Calculated properties

Within r2SCAN meta-GGA, the (110) surface of AlTaO4 (aluminium tantalate) (I4_1md, tetragonal) (4.6 Å thick) is found to have a mean distance to the nearest neighbour of 1.835 Å, a distance between the film's outermost nuclei of 4.199 Å and a shortest distance between two atoms of 1.813 Å.
Within GGA-PBEsol, the neutral cadmium vacancy in CdZnSSe (R3m, rhombohedral) (calculated in a cell of 28 atoms) (remark: doubtful: the moment doesn't fit the electron count, so bands are partly filled on this k-mesh) is found to have a net spin moment of the cell of 0.587 μB and a largest spin moment on one atom of 0.086 μB.